Formula, Space group, Theory, Remark, Structural energy difference relative to the C2/m form [meV atom⁻¹]
InTe, "P-6m2, hexagonal", PBE, doubtful: it includes the strain energy of another functional's geometry, -48.90